DFT results

Crystal  Symmetry  System  Theory  Remark  Isotropic part of the ⁸⁹Y hyperfine tensor [MHz]  Anisotropic ⁸⁹Y hyperfine parameter b (A∥ = a + 2b) [MHz]
hafnium zirconium oxide (HfZrO4)  Pc  (H_{i}–Y_{Hf}) defect complex, polar orthorhombic phase, Hf and Zr in alternate (001) planes, charge +1, spin 1/2, about C1 symmetry, nucleus: Y with 8 O at 2.14 to 3.06 Å and 1 H at 2.74 Å, part of the defect, 2.38 Å from the atom with the most spin  PBEsol on HSE06 geometries  the isotropic part lacks core polarization  0.79  -0.57